DFT results

r²SCAN+U predicts that LiCrO₂ (Fd3̄m, #227) has a magnetization M of 0.00 μB per atom. r²SCAN+U gives Sr₄Ni₂O₇ (Cmce, #64) (remark: the magnetic order is undecided) a magnetization M of 0.15 μB per atom. r²SCAN predicts that Ti₂ReB₃ (Pnma, #62) has a magnetization M of 0.00 μB per atom. r²SCAN predicts that CuInO (P3̄, #147) has a magnetization M of 0.00 μB per atom. r²SCAN predicts that Ba₃Sb₂P₄ (P2₁/m, #11) has a magnetization M of 0.00 μB per atom. r²SCAN predicts that Y₂Zn₂O₅ (Pca2₁, #29) has a magnetization M of 0.00 μB per atom. r²SCAN predicts that HfNb₂O₅ (P1̄, #2) (remark: the magnetic order is undecided) has a magnetization M of 0.06 μB per atom. r²SCAN+rVV10 predicts that La2ZnRhSe6 (R-3m) has a magnetization M of 0.00 μB per atom. r²SCAN+U+rVV10 gives AgVNO₅ (C2, #5) a magnetization M of 0.00 μB per atom. r²SCAN+rVV10 predicts that TaOI2Br (C2/m) has a magnetization M of 0.00 μB per atom. r²SCAN gives Cr₃W₂O₁₅ (I4̄, #82) a magnetization M of 0.00 μB per atom. r²SCAN+rVV10 gives ordered Sc₀.₅In₀.₅N (P3̄m1, #164) a magnetization M of 0.00 μB per atom.